rhombohedral Cr2TiZr2N5 (R3m, rhombohedral)
functional: r2SCAN
unit-cell edge length a: 3.109 Å
cell length c: 36.87 Å
density ρ: 6.525 g cm⁻³
mean nearest-neighbor separation: 2.145 Å

hexagonal MnTe (P63/mmc, hexagonal), +1% biaxial strain parallel to (0001)
functional: r2SCAN
largest single-site spin moment (m_max): 4.148 μB
experiment: unstrained MnTe (NiAs type, P63/mmc): ordered moment = 5 μB (for Mn)